Computed values

Li$_{3}$V$_{2}$B$_{6}$ (lithium vanadium boride) in P-6m2, no. 187 by r2SCAN meta-GGA => formation enthalpy -0.52 eV/atom
Gd2Si2B in Cmcm by r2SCAN meta-GGA => formation enthalpy -0.26 eV/atom
Ti$_{4}$V$_{2}$Cu$_{3}$ intermetallic in I4/mmm, no. 139 by DFT (PBE) => formation enthalpy -0.06 eV/atom
AgBaYTe3 in Cmcm by DFT (PBE) => formation enthalpy -1.28 eV/atom
RbICl in P4$_{2}$/m, no. 84 by DFT (PBE) => formation enthalpy -1.28 eV/atom
MnAs2 in I4/mcm by r2SCAN meta-GGA => formation enthalpy 0.03 eV/atom
MgB$_{4}$C$_{2}$N$_{2}$ in Pmc2$_{1}$, no. 26 by r2SCAN meta-GGA => formation enthalpy -0.68 eV/atom
CoCu$_{2}$Al$_{2}$ intermetallic in I4/mmm, no. 139 by r2SCAN meta-GGA => formation enthalpy -0.35 eV/atom